With r2SCAN+rVV10, we obtain for K3TlIn2Br6 in #12 an average electron effective mass of 0.45 m_0. Calculations on K2SCl6 in #225 with r2SCAN+rVV10 yield an average electron effective mass of 0.49 m_0. Calculations on RbIBr in #139 with r2SCAN+rVV10 yield an average electron effective mass of 0.83 m_0. Calculations on C30H26Cu3N4O10 in #2 with r2SCAN+rVV10 yield an average electron effective mass of 30.00 m_0. With DFT-r2SCAN, we obtain for thenardite-type cadmium orthosilicate an average electron effective mass of 0.32 m_0. With r2SCAN+rVV10, we obtain for C12H22N4O10 in #2 an average electron effective mass of 9.40 m_0. Calculations on C18H18O2S2 in #14 with r2SCAN+rVV10 yield an average electron effective mass of 5.40 m_0. With r2SCAN+U, we obtain for PbUF6 in #67 an average electron effective mass of 35.00 m_0. With r2SCAN+rVV10, we obtain for K3Ce2ZrSe6 in C2/m an average electron effective mass of 0.86 m_0. With r2SCAN+rVV10, we obtain for RbK2As in #225 an average electron effective mass of 0.18 m_0. With DFT-r2SCAN, we obtain for Na5AgO4 in #12 an average electron effective mass of 1.30 m_0. With r2SCAN+rVV10, we obtain for CsAtF in I4/mmm an average electron effective mass of 0.86 m_0. Calculations on MgCuAs in #129 with DFT-r2SCAN yield an average electron effective mass of 0.40 m_0. With r2SCAN+rVV10, we obtain for Cs2BiBr5 in Pnma an average electron effective mass of 2.00 m_0. Calculations on KVOCl4 in #5 with r2SCAN+rVV10 yield an average electron effective mass of 4.90 m_0. Calculations on Sr2CuTaO6 in #12 with DFT-r2SCAN yield an average electron effective mass of 0.69 m_0. Calculations on AuGaSe2 in #84 with r2SCAN+rVV10 yield an average electron effective mass of 0.78 m_0. With r2SCAN+U, we obtain for AgCo2F6 in #2 an average electron effective mass of 4.30 m_0. Calculations on CsSmZnTe3 in #63 with r2SCAN+rVV10 yield an average electron effective mass of 0.55 m_0. With r2SCAN+U, we obtain for V4O7F5 in #1 an average electron effective mass of 3.60 m_0. Calculations on KTl2VCl6 in R-3 with r2SCAN+U+rVV10 yield an average electron effective mass of 6.50 m_0. With DFT-r2SCAN, we obtain for AgCuAl2O4 in #187 an average electron effective mass of 0.88 m_0. With DFT-r2SCAN, we obtain for AlSnTaO6 in #163 an average electron effective mass of 0.71 m_0. Calculations on Rb3LiMn2Br8 in #164 with r2SCAN+U+rVV10 yield an average electron effective mass of 0.57 m_0.